Simulation summary

## gas-phase dissociation CHF=CF⁻ → C2F2 + H⁻, parent molecule: 1,2-difluorovinyl radical
ωB97M-V//ωB97X-D3(BJ) results
remark: not checked against measurements
dissociation energy at 0 K: 3.99 eV

## gas-phase dissociation MoCpMe(CO)3⁺ → MoMe(CO)3⁺ + Cp
ωB97M-V//ωB97X-D3(BJ) results
remark: not checked against measurements
dissociation energy at 0 K: 4.14 eV

## the gas-phase dissociation MoF(OH)⁻ → MoF + OH⁻
ωB97M-V//ωB97X-D3(BJ) results
remark: not checked against measurements; a ground state's spin is unsure
dissociation energy at 0 K: 3.34 eV

## unimolecular decomposition of the free AsO2Br cation to O + AsOBr⁺
ωB97M-V//ωB97X-D3(BJ) results
remark: not checked against measurements; unsure, as CCSD(T) disagrees
dissociation energy at 0 K: 1.88 eV

## InH2(NiPr2)⁻(g) → InH(NiPr2)⁻(g) + H(g)
ωB97M-V//ωB97X-D3(BJ) results
remark: not checked against measurements
dissociation energy at 0 K: 1.82 eV

## gas-phase dissociation Ta(vinyl)F4⁺ → TaF4 + C2H3⁺
ωB97M-V//ωB97X-D3(BJ) results
remark: not checked against measurements
dissociation energy at 0 K: 2.06 eV

## unimolecular decomposition of the free GaFBr2 cation to Br + GaFBr⁺
ωB97M-V//ωB97X-D3(BJ) results
remark: not checked against measurements
dissociation energy at 0 K: 1.00 eV

## the gas-phase dissociation Ta(NH2)4⁺ → Ta(NH2)3 + NH2⁺
ωB97M-V//ωB97X-D3(BJ) results
remark: not checked against measurements
dissociation energy at 0 K: 10.04 eV